Simulation summary

AlInN2 [P-4m2], on the lattice of ScInN2
functional: PET-OMat-S+D3(BJ) (machine-learned potential)
remark: without LO-TO splitting
highest optical phonon frequency at Γ: 514 cm^-1

4H hexagonal Ag, +1.2% isotropic strain within the (0001) plane
functional: PET-OMat-S (machine-learned potential)
strain-induced change in total energy: 2.048 meV per atom
average in-plane stress (tensile positive): 1.417 GPa

SnGe [R3m], -1.6% biaxial strain in the (0001) plane
functional: PBE+D3
density of states within about 0.2 eV of the Fermi energy: 0.110 states/eV per atom
strain-induced change in total energy: 4.307 meV per atom
average in-plane stress (tensile positive): -1.481 GPa

orthorhombic AlGaAsSb [Pmm2]
functional: DFT-PBE
Debye temperature derived from elastic moduli: 301.4 K